DFT results

compound	symmetry	functional	result
CdGe3Br8	R-3m	r²SCAN+rVV10	hole mass (in the ab plane) 2.0 m_e; hole mass (along c) 2.1 m_e
C16H14CaO8	C2/c	r²SCAN+rVV10	hole mass (along b) 7.5 m_e; hole mass (at 17° from [101]) 21 m_e; hole mass (at 27° from [10−1]) 23 m_e